At the GGA-PBEsol level, a Pb dopant on an In site (site 1 of 2) in Au₁₂CuIn₃ (P4/mmm) (1-in-6 replacement) shows a density of states within about 0.4 eV of the Fermi level of 0.331 states/eV per atom.

At the GGA-PBEsol level, a neutral Al vacancy (next to 3 N) in GaAlNAs (Cm) (36-atom cell) shows a density of states within about 0.4 eV of the Fermi level of 0.190 states/eV per atom.

According to GGA-PBEsol, A15 Cr₃Rh (Pm3̄n) has a density of states within about 0.4 eV of the Fermi level of 1.420 states/eV per atom.

According to r2SCAN+rVV10, CaZn (P6₃/mmc) has a density of states within about 0.4 eV of the Fermi level of 0.680 states/eV per atom.

According to vdW-DF2, Mg₃In₂Ga₃ (C2/m) has a density of states within about 0.4 eV of the Fermi level of 0.397 states/eV per atom.

According to HSE06 hybrid DFT, La₃ScNi₈ (Cm) has a density of states within about 0.4 eV of the Fermi level of 0.407 states/eV per atom.

According to r2SCAN meta-GGA, a neutral Ga-on-Pd antisite (site 1 of 3) in La2Pd3NiGa2 (P3m1) (32-atom cell) has a density of states within about 0.4 eV of the Fermi level of 0.601 states/eV per atom.

At the r2SCAN meta-GGA level, a Mo dopant on a Sr site in infinite-layer SrCuO₂ (1-in-8 replacement) shows a density of states within about 0.4 eV of the Fermi level of 0.158 states/eV per atom and a spin polarisation near the Fermi level of 3.94 %.

According to GGA-PBEsol, CaScHf₂N₄ (Imma) has a density of states within about 0.4 eV of the Fermi level of 0.159 states/eV per atom, a shear modulus (Hill average) of 164.4 GPa, a Young's modulus (Hill average) of 392.3 GPa, a Poisson's ratio (Hill average) of 0.193, a longitudinal speed of sound in a polycrystal of 7.059 km/s and a transverse speed of sound in a polycrystal of 4.353 km/s.

At the r2SCAN+SOC level, a Ga dopant on a Zn site (9-fold site) in LaRh₂Zn₅ (Immm) (1-in-20 replacement) shows a density of states within about 0.4 eV of the Fermi level of 0.458 states/eV per atom.

At the DFT-LDA level, TiFeP (P6̄2m) shows a density of states within about 0.4 eV of the Fermi level of 0.778 states/eV per atom.

According to HSE12s, the neutral Bi self-interstitial in Ca₂BiSb (R3m) (simulation box of 32 atoms) has a density of states within about 0.4 eV of the Fermi level of 0.222 states/eV per atom.

At the r2SCAN+SOC level, Sc substituting for Ti in TiRhCu4 (F-43m) (1 in 4) shows a density of states within about 0.4 eV of the Fermi level of 0.630 states/eV per atom.

According to GGA-PBEsol, a Cd dopant on an In site in Zr₄InGe (P4/mcc) (doped with 12.5% cadmium) (remark: doubtful) has a density of states within about 0.4 eV of the Fermi level of 0.843 states/eV per atom.

According to HSE06 hybrid DFT, the neutral P self-interstitial in La₃PSe₂ (C2/m) (simulation box of 36 atoms) has a density of states within about 0.4 eV of the Fermi level of 0.347 states/eV per atom.

At the r2SCAN meta-GGA level, a vanadium dopant on a Ti site in TiTaW₄ (Cmmm) (1-in-6 replacement) shows a density of states within about 0.4 eV of the Fermi level of 0.672 states/eV per atom.